[hybrid DFT (HSE06)] cubic Sc2O3 [Ia-3], interstitial C (remark: this charge state isn't settled): C–O nearest-neighbour bond length for charge -1 = 1.34 Å, C–O nearest-neighbour bond length for charge -2 = 1.41 Å
[DFT (r2SCAN)] ZrSiO4 [I41/amd], interstitial C: C–O nearest-neighbour bond length for charge +4 = 1.39 Å, C–O nearest-neighbour bond length for charge +2 = 1.24 Å, C–O nearest-neighbour bond length for charge -2 = 1.49 Å